Se6SnVZr (space group R3, no. 146) by rVV10 -> mean atomic volume 25 Å³/atom
ZrAu4 (space group I4/m) by r²SCAN -> unit cell dimension a 6.605 Å, cell parameter along the c axis 4.133 Å, density 16.19 g/cm^3, average nearest-neighbor distance 2.895 Å, average bond length from Zr to its 12 closest atoms 2.932 Å
BaMgBiH (space group P3m1) by PBEsol -> θ_D^el 221.3 K
K3Ta2BiO9 (space group P-3m1) by r²SCAN -> lowest optical-branch frequency at the BZ center (negative for an imaginary mode) 135.4 cm-1
wurtzite ZnSe (space group P63mc) by PBEsol on HSE06 bands + spin-orbit coupling -> mean mobility of electrons over crystal directions at 300 K 737.3 cm² V⁻¹ s⁻¹, basal-plane electron mobility at 300 K 713.8 cm² V⁻¹ s⁻¹, electron mobility (∥ c, 300 K) 784.4 cm² V⁻¹ s⁻¹, electron mobility μ_e in the loading direction at T = 300 K 713.8 cm² V⁻¹ s⁻¹, average μ_e perpendicular to the stress direction at T = 300 K 749.1 cm² V⁻¹ s⁻¹, Tr(μ_h)/3 at T = 300 K 62.92 cm² V⁻¹ s⁻¹ [experiment: ZnSe (F-43m): electron mobility 530 cm²/(V s) (300 K); ZnSe (sphalerite, F-43m): electron mobility 540 cm²/(V s) (298 K); ZnSe (zincblende, F-43m): hole mobility 28 cm²/(V s) (300 K, intrinsic)]
CsCaCO3F (space group P-6m2) by TASK (remark: doubtful) -> m_h* (harmonic average over directions) 1.974 mₑ
wurtzite GaN (space group P63mc) by LDA -> formation energy per atom -0.7 eV per atom [experiment: formation enthalpy -37.7 kcal/mol, or -0.817 eV/atom (N2 equilibrium pressure)]
KNa2RbS2 (space group P4mm, no. 99) by SOGGA11 -> elastic constant C33 22.61 GPa, elastic constant C44 6.09 GPa, polycrystalline Poisson's ratio ν (Hill average) 0.285, longitudinal sound velocity v_l (polycrystalline) 3.521 km/s, polycrystalline shear wave velocity 1.929 km/s, θ_D^el 203.1 K